First-principles data

| Crystal | Space group | Functional | Remark | Result |
|---|---|---|---|---|
| Ba$_2$GaO$_3$ | P1 | r²SCAN | the magnetic order is undecided | maximum magnetic moment on an individual atom 0.09 Bohr magnetons; magnetic polarization J 0.05 T |
| N$_4$Nb$_2$Ni | P2/c | r²SCAN | - | magnetization M 0.0 Bohr magnetons per atom |
| N$_2$OTa$_2$ | Pmn2$_1$ | r²SCAN | - | magnetization M 0.0 Bohr magnetons per atom |
| CoFeMg$_3$Nb (100) | F$\bar{4}$3m | r²SCAN | - | surface energy 1.4 J m-2 |
| O$_4$VY (010) | Cmc2$_1$ | r²SCAN | - | ionization energy 8.5 eV |
| Cr3Mn2 | I4/mmm | r2SCAN+rVV10 | - | E$_{form}$ 0.0 eV/atom |
| NaCu3Mg2Ru2O12 | Pn-3 | r2SCAN+U | - | ρ$_{calc}$ 5.42 g/cc |
| Al$_2$CuO$_6$Sb | P1 | r2SCAN+rVV10 | - | ρ$_{calc}$ 5.45 g/cc; E$_{hull}$ (compound itself excluded from the hull) 71 meV atom⁻¹; cohesive energy E$_c$ 5.44 eV/atom |
| BiFNiO$_2$ | P4mm | r2SCAN+rVV10 | - | E$_{form}$ -1.6 eV/atom |
| AsGe$_{14}$In (111) | F$\bar{4}$3m | r²SCAN | - | surface energy 0.9 J m-2 |
| PdTe$_2$Tl$_2$ | Immm | r2SCAN+rVV10 | - | E$_{form}$ -0.3 eV/atom |
| LiO$_3$Y$_2$ | Cmmm | r²SCAN | - | E$_{form}$ -3.1 eV/atom |